Ca3Ni2In5 [P4/mbm, #127] by r2SCAN meta-GGA -> ρλ product along the least favorable axis 30.2 ×10⁻¹⁶ Ω m²
IrZn [P-6m2, #187] by r2SCAN meta-GGA -> ρλ product along the least favorable axis 10.2 ×10⁻¹⁶ Ω m²
Ca3Pd2Si2 [Pbcm, #57] by r2SCAN meta-GGA -> ρλ product along the least favorable axis 136 ×10⁻¹⁶ Ω m²
CoRuAl2 [P4/mmm, #123] by r2SCAN meta-GGA -> ρλ product along the least favorable axis 14.8 ×10⁻¹⁶ Ω m²
La3Zn4Ga2 [C2/m, #12] by r2SCAN meta-GGA -> ρλ product along the least favorable axis 30.6 ×10⁻¹⁶ Ω m², spin polarisation of the current 26 %
Co2CuSi2 [P4/mbm, #127] by r2SCAN meta-GGA -> ρλ product along the least favorable axis 22.4 ×10⁻¹⁶ Ω m²
HfCrGa5 [P4/mmm, #123] by r2SCAN meta-GGA -> ρλ product along the least favorable axis 28.4 ×10⁻¹⁶ Ω m²
ScNi2Cu [P4/mmm, #123] by r2SCAN meta-GGA -> ρλ product along the least favorable axis 35.4 ×10⁻¹⁶ Ω m²
Ba2Pt4AgIn3 [P-4m2] by r2SCAN meta-GGA -> ρλ product along the least favorable axis 33.8 ×10⁻¹⁶ Ω m²
La2PdAu3 [Pmm2, #25] by r2SCAN meta-GGA -> ρλ product along the least favorable axis 18.9 ×10⁻¹⁶ Ω m²
SrAuAl4 [Cmcm] by r2SCAN meta-GGA -> ρλ product along the least favorable axis 32.6 ×10⁻¹⁶ Ω m²
TiZn13 [C2/m] by r2SCAN meta-GGA -> ρλ product along the least favorable axis 20.7 ×10⁻¹⁶ Ω m²
ScPtSi3 [P2/m] by r2SCAN meta-GGA -> ρλ product along the least favorable axis 56.8 ×10⁻¹⁶ Ω m²
CaLa2Au2 [P4/mbm, #127] by r2SCAN meta-GGA -> ρλ product along the least favorable axis 17.7 ×10⁻¹⁶ Ω m²
Ti2WCo [P4/mmm, #123] by r2SCAN meta-GGA -> ρλ product along the least favorable axis 20.5 ×10⁻¹⁶ Ω m²
Ba2MgIn3 [Cm, #8] by r2SCAN meta-GGA -> ρλ product along the least favorable axis 42.7 ×10⁻¹⁶ Ω m²